First-principles data

RbGaH4 in F-43m by r2SCAN+D3(BJ)-ATM => calculated bandgap 5.12 eV
BeZnSe2 in Pmc21 by DD-r2SCANH => calculated bandgap 3.90 eV
Y2Zn2AsSbO2 in P4mm by DFT-PBEsol => calculated bandgap 0.61 eV
CdLaY in Cmcm by HSE03+SOC => calculated bandgap 0.00 eV